Simulation summary

compound	symmetry	method	magnetic moment [μB per atom]
orthorhombic Mn2N3Sn	Cmc2_1	DFT (r2SCAN)	0.00